## Cs2Pd3TlS2 (space group P-3m1)
r²SCAN results
net magnetic moment μ: 0.00 Bohr magnetons per atom

## B2C4Lu (space group Pm)
r²SCAN results
net magnetic moment μ: 0.00 Bohr magnetons per atom